{"formula": "ZrTe", "sg": "#187", "xc": "DFT (r2SCAN)", "√⟨u²⟩ per Cartesian component for Zr at 298 K [angstrom]": 0.068, "√⟨u²⟩ per Cartesian component for Te at 298 K [angstrom]": 0.068}
{"formula": "tetragonal Na3SbS4", "sg": "#114", "xc": "DFT (r2SCAN)", "√⟨u²⟩ per Cartesian component for Na at 298 K [angstrom]": 0.213, "√⟨u²⟩ per Cartesian component for Sb at 298 K [angstrom]": 0.123, "√⟨u²⟩ per Cartesian component for S at 298 K [angstrom]": 0.156}
{"formula": "FeH2P2O7", "sg": "#15", "xc": "r2SCAN+U", "√⟨u²⟩ per Cartesian component for Fe at 298 K [angstrom]": 0.085, "√⟨u²⟩ per Cartesian component for H at 298 K [angstrom]": 0.146, "√⟨u²⟩ per Cartesian component for P at 298 K [angstrom]": 0.079, "√⟨u²⟩ per Cartesian component for O at 298 K [angstrom]": 0.105}
{"formula": "InAl3Sb4", "sg": "P-43m", "xc": "r2SCAN+rVV10", "√⟨u²⟩ per Cartesian component for In at 298 K [angstrom]": 0.112, "√⟨u²⟩ per Cartesian component for Al at 298 K [angstrom]": 0.107, "√⟨u²⟩ per Cartesian component for Sb at 298 K [angstrom]": 0.101}
{"formula": "pyrite IrO2", "xc": "DFT (r2SCAN)", "√⟨u²⟩ per Cartesian component for Ir at 298 K [angstrom]": 0.040, "√⟨u²⟩ per Cartesian component for O at 298 K [angstrom]": 0.057}
{"formula": "Sc2CrTeO8", "sg": "#65", "xc": "DFT (r2SCAN)", "√⟨u²⟩ per Cartesian component for Sc at 298 K [angstrom]": 0.065, "√⟨u²⟩ per Cartesian component for Cr at 298 K [angstrom]": 0.058, "√⟨u²⟩ per Cartesian component for Te at 298 K [angstrom]": 0.051, "√⟨u²⟩ per Cartesian component for O at 298 K [angstrom]": 0.075}
{"formula": "MoRu3", "sg": "P63/mmc", "xc": "DFT (r2SCAN)", "√⟨u²⟩ per Cartesian component for Mo at 298 K [angstrom]": 0.058, "√⟨u²⟩ per Cartesian component for Ru at 298 K [angstrom]": 0.053}
{"formula": "SrSnS2", "sg": "P21/c", "xc": "r2SCAN+rVV10", "√⟨u²⟩ per Cartesian component for Sr at 298 K [angstrom]": 0.112, "√⟨u²⟩ per Cartesian component for Sn at 298 K [angstrom]": 0.114, "√⟨u²⟩ per Cartesian component for S at 298 K [angstrom]": 0.111}
{"formula": "Mn2(PO4)Cl", "sg": "#33", "xc": "r2SCAN+U", "√⟨u²⟩ per Cartesian component for Mn at 298 K [angstrom]": 0.099, "√⟨u²⟩ per Cartesian component for P at 298 K [angstrom]": 0.081, "√⟨u²⟩ per Cartesian component for O at 298 K [angstrom]": 0.108, "√⟨u²⟩ per Cartesian component for Cl at 298 K [angstrom]": 0.126}
{"formula": "VBr3", "sg": "#2", "xc": "r2SCAN+U+rVV10", "√⟨u²⟩ per Cartesian component for V at 298 K [angstrom]": 0.116, "√⟨u²⟩ per Cartesian component for Br at 298 K [angstrom]": 0.133}
{"formula": "FePS", "sg": "#31", "xc": "DFT (r2SCAN)", "√⟨u²⟩ per Cartesian component for Fe at 298 K [angstrom]": 0.053, "√⟨u²⟩ per Cartesian component for P at 298 K [angstrom]": 0.059, "√⟨u²⟩ per Cartesian component for S at 298 K [angstrom]": 0.058}
{"formula": "FeI2", "sg": "#12", "xc": "r2SCAN+U+rVV10", "√⟨u²⟩ per Cartesian component for Fe at 298 K [angstrom]": 0.144, "√⟨u²⟩ per Cartesian component for I at 298 K [angstrom]": 0.136}
{"formula": "MgVF4", "sg": "Cmmm", "xc": "r2SCAN+U", "√⟨u²⟩ per Cartesian component for Mg at 298 K [angstrom]": 0.081, "√⟨u²⟩ per Cartesian component for V at 298 K [angstrom]": 0.075, "√⟨u²⟩ per Cartesian component for F at 298 K [angstrom]": 0.101}
{"formula": "Pd5ZnSe", "sg": "#123", "xc": "DFT (r2SCAN)", "√⟨u²⟩ per Cartesian component for Pd at 298 K [angstrom]": 0.087, "√⟨u²⟩ per Cartesian component for Zn at 298 K [angstrom]": 0.096, "√⟨u²⟩ per Cartesian component for Se at 298 K [angstrom]": 0.080}
{"formula": "LiBO2", "sg": "#122", "xc": "DFT (r2SCAN)", "√⟨u²⟩ per Cartesian component for Li at 298 K [angstrom]": 0.099, "√⟨u²⟩ per Cartesian component for B at 298 K [angstrom]": 0.059, "√⟨u²⟩ per Cartesian component for O at 298 K [angstrom]": 0.063}
{"formula": "β-Tm2Si2O7", "xc": "DFT (r2SCAN)", "√⟨u²⟩ per Cartesian component for Tm at 298 K [angstrom]": 0.065, "√⟨u²⟩ per Cartesian component for Si at 298 K [angstrom]": 0.062, "√⟨u²⟩ per Cartesian component for O at 298 K [angstrom]": 0.087}